DFT results

compound  space group  system  theory  remark  result
cesium lithium antimonide (Cs₂LiSb)  #63  (010) slab, film thickness 17.5 Å  DFT-r2SCAN  -  surface energy γ 0.40 J/m2
calcium titanium oxide (CaTiO₃)  #74  As_O (4-fold site), sublattice concentration 1/24  DFT-r2SCAN  -  substitution energy E_sub 8.64 eV
mercury zinc selenide (HgZn₃Se₄)  #156  (112̄0) slab, film thickness 10.1 Å  DFT-HSE06  -  calculated energy band gap 2.14 eV
strontium chromium oxide (Sr₃Cr₂O₈)  #5  (100) slab, film thickness 4.3 Å  DFT-r2SCAN  -  net magnetic moment μ 0.15 μB per atom
CoPdNi4  P3m1  (11-20) surface, 6.3 Å film  DFT-r2SCAN  -  net magnetic moment μ 0.90 μB per atom
Sc4Rh7Ge6  Im-3m  Bi substituting for Ge, 16.7% Bi  DFT-HSE06  -  density of states within about 0.4 eV of the Fermi energy 0.295 states/eV per atom
Ca3Ir2Si4  C2/m  -  r²SCAN+SOC  -  density of states within about 0.4 eV of the Fermi energy 0.388 states/eV per atom
Hf3P  Cmcm  -  PET-MAD-S 1.6 (machine-learned potential)  -  G_VRH 70.52 GPa; Young's modulus (Voigt–Reuss–Hill average) 177.3 GPa; Poisson's ratio from the Hill-averaged bulk and shear moduli 0.257; v_L (polycrystal) 4.182 km/s; transverse wave speed c_T in a polycrystalline solid 2.392 km/s; θ_D^el 296.1 K
titanium palladium silicide (TiPdSi)  #62  Al_Si, sublattice concentration 1/8  DFT-r2SCAN  -  calculated electronic gap between occupied and empty levels 0.000 eV
SrAcO2I  I4mm  Br substituting for I, 1 in 5  DFT-HSE06  doubtful: it includes the strain energy of another functional's geometry  substitution energy E_sub -0.35 eV
NiGe  P4/nmm  -  r²SCAN+rVV10  -  formation energy from the elements -0.17 eV/atom
magnesium iridium silicide (Mg₂IrSi₂)  #127  -  DFT-HSE06  doubtful: it includes the strain energy of another functional's geometry  formation energy from the elements -0.54 eV/atom
scandium indium gallium nitride (Sc₂In₃GaN₆)  #12  neutral V_In (site 2 of 2), 36-atom host supercell  DD-PBE0  doubtful: the cells may differ in a second way, such as a distortion that only some of them made, so their differences needn't come from the stated change  calculated maximum bandgap in the neighbourhood of the Fermi energy 1.060 eV; calculated electronic gap between occupied and empty levels 0.000 eV
TaV3Te8  P-6m2  As substituting for Te (site 4 of 4), 1 in 24  r²SCAN+D3(BJ)  -  unit cell dimension a 3.657 Å; c-axis lattice parameter 27.07 Å; average distance from the dopant site to its 3 nearest neighbors 2.519 Å; volume change per atom 0.588 %
intermetallic La₂Co₃RhPt₆  #12  -  DFT-r2SCAN  not the ground state  mean interatomic distance between rhodium and its 8 nearest neighbouring atoms 2.649 Å; mean interatomic distance between cobalt and its 8 nearest neighbouring atoms 2.609 Å
intermetallic ZrNb₄Mn₅  #123  (110) slab, film thickness 4.3 Å  DFT-PBEsol  -  electron work function 4.27 eV